First-principles data

AgCuAl2O4 [P-6m2, No. 187] by PBEsol => bulk modulus K 176 GPa
Cs2Li2ZrSe4 [C222, No. 21] by PBEsol => formation enthalpy -1.32 eV per atom
SnCGeSi5 [Pmm2, No. 25], strained +2.25% in shear between [001] and [010] by r2SCAN => average DOS within approximately ±0.2 eV of the Fermi level 0.060 states/eV per atom, elastic strain energy 2.266 meV/atom, stress in shear 1.688 GPa
rhombohedral Bi2Te3, ε_[1-100] = -2.4%, uniaxial by PET-OMat-S+D3(BJ) (machine-learned potential) => lowest optical-branch frequency at the BZ center (negative for an imaginary mode) 36.70 cm^-1
BaLa2Ag [P4mm, No. 99] by PBEsol => lowest optical-branch frequency at the BZ center (negative for an imaginary mode) 49.00 cm^-1
Mg2La2Li2Si3Ge [C2] by PET-MAD-S 1.6 (machine-learned potential) => average volume per atom 21.0 Å3/atom
ZrCdGa2 [P4/mmm] by r2SCAN => average DOS within approximately ±0.2 eV of the Fermi level 0.280 states/eV per atom, average band velocity magnitude at EF 8.062 10⁵ m/s
Ga2Al3As5 [C2] by DD-RSH-CAM => calculated VBM–CBM gap 2.07 eV